Computed values

amorphous InGaZnO4, O atom (bonded to 1 In and 2 Ga; 3.42 Å from the defect) at interstitial H (charge +1; as a hydroxyl; nearest metals Ga at 2.5 Å, In at 2.6 Å, In at 2.8 Å, Zn at 2.8 Å and Ga at 2.8 Å) by r²SCAN (remark: such values missed their lab check; a learned potential made the glass; the sign means little, as η is near 1) => C_Q(¹⁷O) -3.72 MHz, asymmetry parameter of the nuclear quadrupole interaction 0.99